First-principles data

A neutral native Ca interstitial in Cs4CaF5 (space group I4/m, no. 87) (30-atom cell, from the pure elements) was studied in r2SCAN+SOC (remark: doubtful: it includes the strain energy of another functional's geometry), where its formation energy equals 2.4 eV.